{"compound": "Rb2LiZnF6", "space_group": "R-3m", "method": "DFT (r2SCAN)", "plasma frequency [eV]": 0.54, "rms Fermi velocity [×10⁵ m/s]": 0.44, "resistivity times mean free path [×10⁻¹⁶ Ω m²]": 81.8, "lowest plasma frequency [eV]": 0.25, "highest plasma frequency [eV]": 0.63, "resistivity times mean free path along best axis [×10⁻¹⁶ Ω m²]": 60.7}